Simulation summary

| Compound | Case | Functional | Remark | Result |
|---|---|---|---|---|
| SiOCH, modeled as methylated amorphous SiO₂ with 2.8 Si-CH₃ and 1.4 OH per nm² | inhibitor layer of methoxytrimethylsilane (bound by SiMe3(OMe) + H* → SiC3H9* + CH4O), 1.45 nm² cell | optB88-vdW//r2SCAN+rVV10 | r2SCAN+rVV10 missed its lab check on layers' densities and losses; another form might fill its gaps; one patch of a glass that a learned potential made; the slab may have a lower form; this layer may not form | ΔE_rxn per added molecule, 0 → 0.7 nm⁻² -0.56 eV; ΔE_rxn per added molecule, 0.7 → 1.4 nm⁻² 0.69 eV |
| bare Cu(111) surface | inhibitor layer of butylphosphonic acid (bound by BuPO3H2 → PC4H10O3* + ½ H2), 1.48 nm² cell | r2SCAN+rVV10 | this method missed its lab check on layers' densities and losses | ΔE_rxn per added molecule, 4 → 4.7 nm⁻² -2.03 eV; ΔE_rxn per added molecule, 4.7 → 5.4 nm⁻² -0.71 eV; ΔE_rxn per added molecule, 5.4 → 6.1 nm⁻² 0.37 eV |